r²SCAN + T-matrix and Boltzmann transport run on C in Fd-3m, V on C's site, charge -1, 2 unpaired electrons, no free-carrier scattering (remark: this method missed its lab check on dopants that give free carriers; leaves out scattering by the defect's spin or reorientation) finished: phonon thermal conductivity at room temperature and a defect density of 1 × 10¹⁷ cm⁻³ = 2320 W/(m·K), kL (300 K, defect conc. 1e18 cm⁻³) = 2160 W/(m·K), phonon contribution to the thermal conductivity at room temperature with 1 × 10¹⁹ defects per cm³ = 1480 W/(m·K), κ_latt(300 K) at a defect concentration of 1×10²⁰ cm⁻³ = 546 W/(m·K)
r²SCAN+rVV10//rev-vdW-DF2 run on the reaction Mo(N(CH3)2)2* → Mo(N(CH3)2)* + N(CH3)2* on Si-terminated Mo3Si(110) (remark: this method puts whole depositions too far uphill) finished: energy change of the surface reaction, each species adsorbed on its own = 0.38 eV
r²SCAN ΔSCF on r²SCAN+rVV10 geometries run on gaseous N,N'-di-tert-butylacetamidine (HtBu-amd), C atom (bonded to 3 H and C; C-C 1.53 Å; the 3rd highest in binding energy of 3 such; one of 2 alike), isolated molecule finished: EB(C 1s) (E_vac = 0, calibrated to one experimental line) = 289.82 eV, C 1s binding energy shift relative to C bonded to 4 H in gas-phase CH4 = -1.02 eV, initial-state contribution to the C 1s core-level shift relative to C bonded to 4 H in gas-phase CH4 = -0.15 eV, C 1s final-state shift (screening part only) vs. C bonded to 4 H in CH4(g) = -0.87 eV
DFT-r2SCAN run on amorphous Ga-Zn oxide (Ga:Zn = 5:1), Ga atom (bonded to 4 O; 3.87 Å from the defect) (the higher in shift of 2 such) at an O vacancy holding one H (charge -1; as H on metal; the missing O was bonded to 3 Ga; nearest metals Ga at 1.6 Å, Ga at 1.8 Å, Ga at 2.1 Å, Ga at 3.4 Å and Ga at 3.4 Å) (remark: not checked against measurements; a learned potential made the glass; metals trap two of the electrons, and in HSE06 such forms are almost never as stable as charge +1; without the cell's charged background, about 0.2 eV higher per unit of positive charge; with the core hole its sign may differ) finished: Ga 1s BE shift (initial state only) vs. mean Ga BE of the defect-free film = 0.30 eV, initial-state chemical shift of the Ga 1s XPS binding energy from the same atom's defect-free value = -0.01 eV
optB88-vdW//r²SCAN+rVV10 run on Ru (0001), bare, (cyclopentadienyl)tris(dimethylamido)hafnium adsorbed on a full inhibitor layer of 1-hexyne (bound by BuCCH → C6H9* + ½ H2; 6.3 per nm²), less one molecule per cell,, 1.57 nm² supercell (remark: not checked against measurements) finished: adsorption energy of the intact molecule, negative when bound = -0.78 eV
transition-state theory with Eckart tunneling on PBE0-D3(BJ)//ωB97X-D3(BJ) run on gas-phase silylation reaction Hf(CH3O)4 + Si2H6 → Hf(CH3O)3(SiH3) + SiH3OCH3 (remark: not checked against measurements) finished: base-10 logarithm of the limiting high-pressure rate constant k∞ in cm³ molecule⁻¹ s⁻¹ at 100 °C = -26.2, base-10 logarithm of the limiting high-pressure rate constant k∞ in cm³ molecule⁻¹ s⁻¹ at 200 °C = -23.7, base-10 logarithm of the limiting high-pressure rate constant k∞ in cm³ molecule⁻¹ s⁻¹ at 300 °C = -22.1, base-10 logarithm of the limiting high-pressure rate constant k∞ in cm³ molecule⁻¹ s⁻¹ at 400 °C = -20.9
r²SCAN+rVV10 run on monoclinic (P21/c) HfO2 with Zr on 50% of cation sites, the dopants filling adjacent cation planes in turn, normal to the polar phase's b axis, relaxed lattice, Hf16Zr16O64 simulation cell (remark: not checked against measurements) finished: total energy relative to the ferroelectric orthorhombic phase (Pca21) = -38.4 meV per formula unit
r²SCAN+rVV10 run on wurtzite GaN with 33.3% Gd on the cation sublattice, film orientation (0001), -1% biaxial strain, Ga32Gd16N48 simulation cell, one quasi-random structure finished: volume per cation = 26.61 Å^3, ratio of lattice constants c/a = 1.605, mean u parameter = 0.3825, average in-plane normal stress, (σ1 + σ2)/2, tension positive = -2.3 GPa
scalar-relativistic r²SCAN run on pair of neutral Cl and Sn atoms in vacuum, lowest electronic state found, relative to the separated-atom limit (remark: not checked against measurements) finished: two-body interaction energy at 1.2 Å separation = 61.20 eV, two-body interaction energy at 1.3 Å separation = 40.48 eV, two-body interaction energy at 1.4 Å separation = 25.93 eV, two-body interaction energy at 1.5 Å separation = 15.77 eV, two-body interaction energy at 1.6 Å separation = 8.759 eV, two-body interaction energy at 1.8 Å separation = 0.818 eV
HSE06 + Boltzmann transport with a constant mean free path run on tetragonal LiAg in I41/amd, #141, r2SCAN-relaxed structure (remark: the same calculation in r2SCAN missed its lab check; the lattice has imaginary phonons at 295 K in one or more functionals; the mean Hall coefficient's sign depends on the scattering that is assumed) finished: apparent carrier conc. n_Hall at 295 K (from magnitude of avg. RH) = 5.30 ×10²² cm⁻³, μH/λ at 295 K (mean free path λ in nm) = 1.11 cm² V⁻¹ s⁻¹
rev-vdW-DF2//r²SCAN+rVV10 run on Si0.5Ge0.5(100)-(2×1), with one F on each dimer atom, etch step (*Ge)2GeF2 → the surface without it + GeF2(g) (GeF2 leaving; once the site has reacted with 1 F2), 1.22 nm² cell (remark: not checked against measurements; one random arrangement of the alloy) finished: reaction energy to the adsorbed products, before desorption = 0.71 eV
r²SCAN+rVV10 run on CH4 adsorbed at the a-Si3N4 surface with 4.3 nm⁻² NH2 and 4.3 nm⁻² NH, 0.86 intact molecules per nm² (remark: one small patch, and a learned potential made the glass; the surface is metastable, as it has a lower form) finished: E_def(surface) = 0.00 eV, adsorbate contribution to the deformation energy = 0.00 eV, interaction energy of the deformed adsorbate and surface = -0.20 eV, adsorption energy contribution from nonlocal vdW correlation = -0.12 eV, ΔZPE_ads = 0.03 eV, highest harmonic ν̃ of the adsorbate = 3134 cm^-1
rev-vdW-DF2 run on solid Hf(C5H5)2(Me)Cl, molecular crystal, space group P21/c, 4 formula units per primitive cell, hypothetical packing copied from the Zr analogue, an ordered model of a disordered crystal finished: average length of the Hf–Cl bonds = 2.427 Å, average length of the Hf–C bonds = 2.480 Å, shortest H···H contact between neighboring molecules = 2.13 Å, closest approach of carbon and hydrogen atoms in different molecules = 2.70 Å, closest approach of chlorine and hydrogen atoms in different molecules = 2.89 Å
rev-vdW-DF2 run on reaction IrCp(CO)2* → Ir(CO)2* + (Cp)* on Ir(111) finished: Ir-C bond length in the transition state (breaking bond) = 2.40 Å, TS imaginary mode frequency with a frozen slab (absolute value) = 128 cm^-1, net atomic Bader charges summed over the adsorbate in the transition state = -0.21 e, ΔE_ZPE‡ for the forward reaction = -0.05 eV
DFT-r2SCAN run on amorphous oxide with a metal composition of In:Ga:Zn = 5:1:6, O atom (bonded to 3 In and 1 Zn; 3.00 Å from the defect) at an O vacancy holding one H (charge -1; as H on metal; the missing O was bonded to 2 In and 2 Zn; nearest metals In at 1.6 Å, In at 1.9 Å, In at 2.5 Å, Zn at 2.5 Å and Zn at 2.8 Å) (remark: not checked against measurements; a learned potential made the glass; it may ionize in a larger cell; metals trap two of the electrons, and in HSE06 such forms are almost never as stable as charge +1; includes a lasting rearrangement of the glass; without the cell's charged background, about 0.2 eV higher per unit of positive charge; with the core hole its sign may differ) finished: O 1s BE shift (initial state only) vs. mean O BE of the defect-free film = 0.44 eV, initial-state chemical shift of the O 1s XPS binding energy from the same atom's defect-free value = 0.04 eV
DFT-r2SCAN run on amorphous oxide with a metal composition of In:Ga:Zn = 4:2:3, In atom (neighbours O at 2.08, 2.11, 2.12, 2.19 and 2.19 Å; nearest metal Ga at 2.97 Å; 2.96 Å from the defect) at an O vacancy (charge +1; the missing O was bonded to 1 In and 2 Ga; nearest metals Ga at 1.8 Å, In at 1.9 Å, Ga at 2.9 Å, In at 3.0 Å and Zn at 3.3 Å) (remark: a learned potential made the glass; this form is never the stable one in HSE06) finished: s-channel spin population in the atom's projector augmented-wave sphere = -0.002 electrons, p component of the local spin magnetization in the PAW sphere = -0.003 electrons, l = 2 spin population in the atom's PAW augmentation sphere = 0.000 electrons
CCSD(T)//ωB97X-D3(BJ) run on the gas-phase dissociative electron attachment e⁻ + SnCl(NH2)2 → Sn(NH2)2 + Cl⁻ (remark: not checked against measurements) finished: 0 K thermochemical threshold energy = -1.52 eV
r²SCAN with HSE06 band edges run on zincblende boron monophosphide, W_B center (remark: such peaks were too low in GaN) finished: PL peak position for radiative electron capture by the +1 charge state = 0.98 eV
CCSD(T)//PBE0-D3(BJ) run on gas-phase reaction PbBr2 → PbBr + Br (remark: spin-orbit coupling is treated only roughly) finished: bond strength as the dissociation enthalpy at T = 298 K = 273.2 kJ/mol
optB88-vdW//r²SCAN+rVV10 run on Mo (110), bare, reaction Mo(CO)6 → Mo(CO)5* + CO* at a full inhibitor layer of 1,3-dimethylimidazol-2-ylidene (bound by IMe → C5H7N2* + ½ H2; 2.6 per nm²), 1.54 nm² supercell (remark: not checked against measurements; an unconfirmed saddle; the inhibitors move aside, over an unknown barrier) finished: saddle-point energy relative to the isolated reactants = 0.91 eV, barrier height measured from the adsorbed state = 1.59 eV, ΔE‡ shift of the TS level by the inhibitor (inhibited − uninhibited, best site on each) = 5.22 eV
RPBE//rev-vdW-DF2 run on reaction cyclo[CH2CH2CH2CH2CH2]* → cyclo[CH2CH2CH2CH2CH]* + H* on Si-terminated hexagonal MoSi2(10-11) (remark: the barrier may be too low, as DFT didn't follow the whole path; the reactant is unbound in this method, so this means little) finished: activation barrier relative to the adsorbed reactant = 1.80 eV
LAK ΔSCF on r²SCAN geometries run on amorphous InGaZnO4, O atom (neighbours Ga at 1.85 Å (which has 4 O), Zn at 2.01 Å (4 O), Ga at 2.09 Å (5 O), Zn at 2.21 Å (5 O); 3.75 Å from the defect) at an O vacancy (charge 0; the missing O was bonded to 2 In and 1 Zn; nearest metals In at 1.8 Å, In at 1.8 Å, Zn at 2.9 Å, Zn at 3.4 Å and Ga at 3.6 Å) (remark: not checked against measurements; a learned potential made the glass) finished: ΔBE(O 1s) relative to the O mean in the defect-free film = 0.09 eV
r²SCAN-D4//ωB97X-D3(BJ) run on gas-phase dissociative ionization e⁻ + Al(CH2Ph)Cl2 → AlCl2⁺ + CH2Ph + 2 e⁻ (remark: not checked against measurements) finished: 0 K thermochemical threshold energy = 10.67 eV
B2GP-PLYP-D3(BJ)//ωB97X-D3(BJ) run on dissociative ionization of gaseous Al(NH3) to Al + NH3⁺ + 2 e⁻ by electron impact (remark: not checked against measurements; a structure keeps a stray imaginary mode) finished: 0 K thermochemical threshold energy = 10.52 eV